With r²SCAN+D3(BJ), we obtain for a free-standing 2D crystal of HfWSe4 [Cm, No. 8] (1 layer) a cleavage energy of 0.42 J/m². With r²SCAN, we obtain for the (1 1 1) face of Al (aluminum) (6.9 Å film) (remark: doubtful) a density of states within about 0.2 eV of the Fermi level of 0.331 states/eV per atom. Calculations on the neutral point defect V_O (3-fold site) in InScO3 [P6_3/mmc, No. 194] (30-atom cell, from the pure elements) with SevenNet-0+D3(BJ) (machine-learned potential) yield a formation energy of 6.45 eV. With GGA-PBEsol, we obtain for the point defect Cr_Mn in AuMn [Pm-3m, No. 221] (1 in 16) (remark: not the ground state) a substitution energy of 1.42 eV. With PW91, we obtain for a neutral Ga vacancy in InGaN2 [R3m] (28-atom cell) a net spin moment of the cell of 2.949 μB and a largest spin moment on one atom of 0.218 μB. Calculations on N substituting for C (site 1 of 6) in HfTaC2 [Cm] (8.33% N) with r²SCAN yield a density of states within about 0.4 eV of the Fermi level of 0.254 states/eV per atom. Calculations on Bi substituting for Se in Cd2SSe [P3m1] (1 in 9) with GGA-PBEsol yield a largest spin moment on one atom of 0.249 μB. Calculations on AlInO3 [R-3c, No. 167] with GGA-PBE yield a formation energy of -2.07 eV per atom.